formula & symmetry & case & theory & remark & result \\
\hline
(0001) Bi₂AuPd₃Sb₆ surface & R3̄, No. 148 & thickness t = 3.7 Å & r²SCAN & - & vacuum work function 4.25 eV \\
Al₅CuTi₆ & Cmmm, No. 65 & neutral Ti vacancy (next to 6 Al, 2 Cu and 4 Ti), 36-atom supercell, elemental reference states & TM & doubtful: it includes the strain energy of another functional's geometry & E_form 2.36 eV \\
(0 1 0) AlNb₅ surface & Cmmm, No. 65 & thickness t = 20.4 Å & r²SCAN & - & vacuum work function 4.80 eV \\
RuLi₂Br₆ & P3̄1m, No. 162 & sheet, N = 2 layers & r2SCAN+D3(BJ) & - & electron affinity χ 6.31 eV \\
TaGa₈Te₇ & P3̄m1, No. 164 & far configuration & SCAN+rVV10 & doubtful: it includes the strain energy of another functional's geometry & pairwise interaction energy ΔE_int (positive = repulsive) -3.318 eV \\
AgNiPt₄ & P4/mmm, No. 123 & - & MACE-MPA-0 (machine-learned potential) & - & E_form -0.03 eV per atom \\
(101̄0) InPt₂Ca surface & P6₃/mmc, No. 194 & thickness t = 3.9 Å & r²SCAN & - & surface energy γ 1.31 J/m² \\
(1 0 0) CuPdHfSi₂ surface & I4̄m2, No. 119 & thickness t = 5.6 Å & GGA-PBEsol & - & surface energy γ 2.11 J/m² \\
MoTi₂C₂Si & P6̄m2, No. 187 & N atom occupying a C lattice site (next to 3 Mo and 3 Ti), 1/16 substitution & GGA-PBEsol & - & D(E) averaged from about 0.4 eV below to about 0.4 eV above EF 0.431 states/eV per atom \\
Sn₄Zn & C2/c, No. 15 & neutral Ar interstitial, 30-atom supercell, Sn-rich conditions & r²SCAN & doubtful: it includes the strain energy of another functional's geometry & E_form 2.30 eV \\
beta-Ga₂Se₃ & Cc, No. 9 & Ir atom occupying a Ga lattice site (site 1 of 2), 1/12 substitution & GGA-PBEsol & - & energy of substitution 3.01 eV \\
Ag₃Mg & - & (0001) film, film thickness ~7 Å & HISS & - & theoretical band-gap energy 0.00 eV \\
(0 0 1) TlNa₄I₅ surface & Immm, No. 71 & thickness t = 11.5 Å & WC & - & IP 4.86 eV \\
Bi₃Ag₁₆Ca₄Sb & P4̄3m, No. 215 & - & OFR2 & - & mixing energy relative to CaAg₄Bi and CaAg₄Sb in the F4̄3m structure -0.878 meV/atom \\
InAl₃Mo₂Sc & Fmm2, No. 42 & - & MACE-MPA-0 (machine-learned potential) & - & bulk modulus K 123 GPa \\
Pd₂CrO₆ & C2/m, No. 12 & - & r2SCAN+rVV10 & - & atomic volume 11.1 Å3/atom \\